Computed values

WTi5C6 (100) surface (space group C2/m), 6.4 Å slab by r²SCAN (remark: doubtful: it includes the strain energy of another functional's geometry) -> specific surface energy 1.7 J/m^2
TiCrC2 (11-20) surface (space group R-3m), 5.9 Å slab by LDA (remark: doubtful: it includes the strain energy of another functional's geometry) -> specific surface energy 3.4 J/m^2
Zr4PtZn (space group C2/m), (100) surface, 16.3 Å film by PET-OMAD-S (machine-learned potential) -> specific surface energy 2.0 J/m^2
PdAu (11-20) surface (space group R-3m), 4.2 Å slab by EAM (force field) -> specific surface energy 1.5 J/m^2
α-Bi2Pd (space group C2/m), (110) surface, 8.2 Å film by PBEsol (remark: doubtful: it includes the strain energy of another functional's geometry) -> specific surface energy 0.8 J/m^2
AlSb (space group F-43m), (110) surface, 6.6 Å film by PBE -> specific surface energy 0.6 J/m^2
ordered W0.5Mo0.5O2 (100) surface (space group Cmmm), 13.9 Å slab by PW91 (remark: doubtful: it includes the strain energy of another functional's geometry) -> specific surface energy 1.5 J/m^2
alpha-NaAlO2 (space group R-3m), (11-20) surface, 4.3 Å film by CHGNet 0.3.0 (machine-learned potential) -> specific surface energy 1.2 J/m^2
ordered Ga0.4Al0.6P0.4As0.6 (010) surface (space group Cm), 7.9 Å slab by SCAN (remark: doubtful: it includes the strain energy of another functional's geometry) -> specific surface energy 0.9 J/m^2
In3P2Sb (100) surface (space group I-4m2), 4.3 Å slab by PBEsol -> specific surface energy 0.5 J/m^2
lutetium nickel borocarbide (100) surface (space group I4/mmm), 6.9 Å slab by PBE -> specific surface energy 2.2 J/m^2
monoclinic lithium zirconate (010) surface (space group C2/c), 13.6 Å slab by BLYP (remark: doubtful: it includes the strain energy of another functional's geometry) -> specific surface energy 2.2 J/m^2